First-principles data

Task: estimate the r2SCAN+rVV10 with HSE06 band edges result for a gold(110) contact to strontium pyroniobate (010) (remark: this method failed a lab check: a barrier's change between two metals on one substrate).
Answer: Ec − EF at the interface 0.630 eV and EF − Ev at the interface 3.42 eV

Task: estimate the r2SCAN+rVV10 with HSE06 band edges result for a scandium trialuminide (100) contact to titanium dioxide (100) [P42/mnm] (remark: this method failed a lab check: a barrier's change between two metals on one substrate).
Answer: Ec − EF at the interface 0.466 eV and EF − Ev at the interface 2.91 eV